Calculated properties

Compound	System	Functional	Remark	gas insertion energy E_ins (w.r.t. the free gas, negative for binding) [eV]
porous organosilicate glass (SiCOH) with a CH3:Si ratio of 2:3 (Si₂₇C₁₈O₄₅H₅₄ model)	one triplet O2 molecule, at one cell's lowest site, centred 2.9 Å from the nearest atom of the undisturbed glass, closest contact O to H 2.65 Å	rev-vdW-DF2 on r2SCAN+rVV10 geometries	not checked against measurements; the glass is a bond-switching model; the search can miss sites where the gas takes an electron or reacts	-0.18